{"compound": "SrSn₂", "space_group": "No. 186", "system": "tin-119 Mössbauer spectra", "method": "r²SCAN", "mean IS (vs. CaSnO₃ or SnO₂) [mm/s]": 2.09}
{"compound": "Y3Ru3Al", "space_group": "Cmcm", "method": "r²SCAN", "interband ε_2 at 3 eV": 16, "interband ε_2 at 5 eV": 6.6}